DFT results

We ran r²SCAN+rVV10 on a shorted capacitor of wurtzite Al0.67Sc0.33N (0001) between Pt(111) electrodes (8 cation planes thick, ordered alloy with zigzag chains of the rarer cation, fcc Pt strained to fit the film, abrupt single-domain model, polarized from bottom to top, with one added H atom in the layer of cation plane 5 from the bottom, one per 55 Å², neutral cell, planes counted from the interface that the polarization points away from) (remark: not checked against measurements) and found that its local density of states at the Fermi energy in cation plane 1 is 0.020 per eV per cation, its local density of states at the Fermi energy in cation plane 2 is 0.0032 per eV per cation, its local density of states at the Fermi energy in cation plane 3 is 0.00036 per eV per cation, its local density of states at the Fermi energy in cation plane 4 is 9.8e-05 per eV per cation, its local density of states at the Fermi energy in cation plane 5 is 0.00020 per eV per cation and its local density of states at the Fermi energy in cation plane 6 is 0.00053 per eV per cation.
When a short-circuited TiN(111)/Hf<sub>0.5</sub>Zr<sub>0.5</sub>O<sub>2</sub>(001)/TiN(111) capacitor with a polar Pca2_1 film and Ti-terminated electrodes (8 cation planes thick, ordered alloy, rock-salt TiN strained to fit the film, abrupt single-domain model, polarization counted from cubic fluorite, polarized from bottom to top, with one added H atom between cation planes 7 and 8 from the bottom, one per 79 Å², neutral cell, planes counted from the interface that the polarization points away from) is calculated with r²SCAN+rVV10 (remark: not checked against measurements; the film became distorted at an interface), the local density of states at the Fermi energy in cation plane 1 is 0.22 per eV per cation, the local density of states at the Fermi energy in cation plane 2 is 0.012 per eV per cation, the local density of states at the Fermi energy in cation plane 3 is 0.0016 per eV per cation, the local density of states at the Fermi energy in cation plane 4 is 0.00020 per eV per cation, the local density of states at the Fermi energy in cation plane 5 is 0.00061 per eV per cation and the local density of states at the Fermi energy in cation plane 6 is 0.0087 per eV per cation.